Computed values

Compound; Case; Theory; Remark; Result
clean (110) surface of RuAl; "C atom (bonded to 3 H and N; C-N 1.44 Å; one of 2 alike) of intact adsorbed Ti(NMe2)4, at a coverage of 1.00/nm²"; RPBE ΔSCF on r2SCAN+rVV10 geometries; not checked against measurements; core-level C 1s binding-energy shift (relative to C bonded to 3 H and N in gaseous Ti(NMe2)4, a mean over 8 such atoms, after adding the adsorbate-free surface's work function) -0.76 eV
clean Pt(111) surface; "C atom (in C9H15Pt; bonded to H, 2 C and Pt; one of 2 alike) of the adsorbed product of the step Pt(MeCp)Me3 → C9H15Pt* + H* (Pt(MeCp)Me3 dissociates at a C-H bond of the ring's methyl), at a coverage of 0.94/nm²"; PBEsol ΔSCF on r2SCAN+rVV10 geometries; "not checked against measurements; the program warned about the relaxation's electronic state; the product may have lower forms"; core-level C 1s binding-energy shift (relative to C bonded to H, 2 C and Pt in gaseous Pt(MeCp)Me3, which has several such atoms, after adding the adsorbate-free surface's work function) 0.18 eV
hydroxylated α-Al2O3(0001) slab carrying 15.3 bridging OH groups per square nanometer of surface; "C atom (in C13H17HfO; bonded to H and 2 C; one of 3 alike) of the adsorbed product of the step O-H* + Hf(MeCp)2Me(OMe) → O-Hf(MeCp)2(OMe)* + CH4, at a coverage of 0.73/nm²"; PBEsol ΔSCF on r2SCAN+rVV10 geometries; "not checked against measurements; the product may have lower forms"; core-level C 1s binding-energy shift (relative to C bonded to H, 2 C and Hf in gaseous Hf(MeCp)2Me(OMe), a mean over 4 such atoms) -2.65 eV
TiN(111), with a full layer of NH in the places of the next N; "C atom (in C4H10AlO; bonded to 3 H and C; one of 2 alike) of the adsorbed product of the step N-H* + AlMe2(OiPr) → N-AlMe(OiPr)* + CH4, coverage 1.08 per nm²"; PBEsol ΔSCF on r2SCAN+rVV10 geometries; "not checked against measurements; an idealized termination; the product may have lower forms; the hole is probably overscreened in this small cell"; core-level C 1s binding-energy shift (relative to C bonded to 3 H and C in gaseous AlMe2(OiPr), after adding the adsorbate-free surface's work function) -1.89 eV
clean Rh(111) surface; "C atom (in CH3; bonded to 3 H, and to 2 Rh of the surface; one of 2 alike) of reacted SiMe3(NHSiMe3) (split into C4H13NSi2 (on Rh) and 2 × CH3 (on Rh)), at a coverage of 1.01/nm²"; r2SCAN ΔSCF on r2SCAN+rVV10 geometries; "not checked against measurements; other products may be lower"; core-level C 1s binding-energy shift (relative to C bonded to 3 H and Si in gaseous SiMe3(NHSiMe3), after adding the adsorbate-free surface's work function) -0.48 eV
adsorbate-free β-Si3N4(0001); C atom (bonded to H and 2 C, and to N of the surface) of intact adsorbed Ru(EtCp)2, at a coverage of 0.67/nm²; HSE06 ΔSCF on r2SCAN+rVV10 geometries; "not checked against measurements; the surface is metastable, as it has a lower form; partly dissociated, with a bond stretched by over 18%"; core-level C 1s binding-energy shift (relative to C bonded to H, 2 C and Ru in gaseous Ru(EtCp)2, 1.43, 1.43 and 2.18 Å from its heavy neighbours) 1.39 eV
hydroxylated anatase TiO2(001) slab with 4.7 terminally bound OH per nm² of surface; "C atom (in C11H19O2Ti; bonded to 3 H and C; 2.1 Å above the adsorbate-free surface's top heavy atom; one of 2 alike) of the adsorbed product of the step O-Ti(C5Me5)(OMe)2* + H2O → O-Ti(C5Me5)(OH)(OMe)* + MeOH (earlier: Ti(C5Me5)(OMe)3 binds at O-H and loses OMe as MeOH), at a coverage of 0.78/nm²"; r2SCAN ΔSCF on r2SCAN+rVV10 geometries; "not checked against measurements; the real surface's full reconstruction is left out; the product may have lower forms"; "core-level C 1s binding-energy shift (relative to C bonded to 3 H and C in gaseous Ti(C5Me5)(OMe)3) 0.18 eV; initial-state part of the C 1s shift (relative to C bonded to 3 H and C in gaseous Ti(C5Me5)(OMe)3) 1.14 eV; final-state (screening) part of the C 1s shift (relative to C bonded to 3 H and C in gaseous Ti(C5Me5)(OMe)3) -0.96 eV"
clean (100) facet of the cubic polymorph of TaN (distorted structure); "C atom (bonded to H, 2 C and Mg, and to Ta of the surface; C-C 1.57 to 1.63 Å, C-Mg 2.20 Å, C-surface Ta 2.38 Å; one of 2 alike) of intact adsorbed MgCp2, at a coverage of 0.65/nm²"; RPBE ΔSCF on r2SCAN+rVV10 geometries; "not checked against measurements; the thin slab distorts; the surface is metastable, as it has a lower form; partly dissociated, with a bond stretched by over 18%; the slab is probably too thin, so it may be 0.4 eV off"; core-level C 1s binding-energy shift (relative to C bonded to H, 2 C and Mg in gaseous MgCp2, after adding the adsorbate-free surface's work function) -2.50 eV
p(2×2) asymmetric-dimer reconstruction of clean Si(100); "C atom (bonded to 2 H, N and C; C-N 1.46 Å, C-C 1.53 Å; one of 2 alike) of intact adsorbed Hf(NEtMe)4, at a coverage of 0.42/nm²"; r2SCAN ΔSCF on r2SCAN+rVV10 geometries; not checked against measurements; "C 1s XPS peak shift in binding energy, referenced to C with bonds to 2 H, N and C in Hf(NEtMe)4 vapour -0.23 eV; ΔE_IS(C 1s) relative to C bonded to 2 H, N and C in gaseous Hf(NEtMe)4 1.14 eV; screening contribution to the C 1s binding-energy shift relative to gas-phase tetrakis(ethylmethylamido)hafnium (C bonded to 2 H, N and C) -1.37 eV"
clean Cu(100) surface; "C atom (in C2H5Zn; bonded to 2 H, C and Zn) of the adsorbed product of the step ZnEt2 → ZnEt* + Et*, at a coverage of 0.99/nm²"; RPBE ΔSCF on r2SCAN+rVV10 geometries; "not checked against measurements; the product may have lower forms"; core-level C 1s binding-energy shift (relative to C bonded to 2 H, C and Zn in gaseous ZnEt2, after adding the adsorbate-free surface's work function) -1.82 eV
clean (10-10) surface of AlN; "C atom (in C4H10AlO; bonded to H, O and 2 C) of reacted AlMe2(OiPr) (split into C4H10AlO (on Al and N) and CH3 (on Al)), at a coverage of 0.59/nm²"; HSE06 ΔSCF on r2SCAN+rVV10 geometries; "not checked against measurements; other products may be lower"; E_B(C 1s) − E_B(C 1s of C bonded to H, O and 2 C in gaseous AlMe2(OiPr)) -0.22 eV
clean W(110) surface; C atom (bonded to H and 2 C, and to 3 W of the surface) of intact adsorbed Mo(C6H6)2, at a coverage of 0.88/nm²; r2SCAN ΔSCF on r2SCAN+rVV10 geometries; "not checked against measurements; partly dissociated, with a bond stretched by over 18%"; "core-level C 1s binding-energy shift (relative to C bonded to H, 2 C and Mo in gaseous Mo(C6H6)2, after adding the adsorbate-free surface's work function) -0.15 eV; initial-state part of the C 1s shift (relative to C bonded to H, 2 C and Mo in gaseous Mo(C6H6)2, after adding the adsorbate-free surface's work function) 2.35 eV; final-state (screening) part of the C 1s shift (relative to C bonded to H, 2 C and Mo in gaseous Mo(C6H6)2, after adding the adsorbate-free surface's work function) -2.50 eV"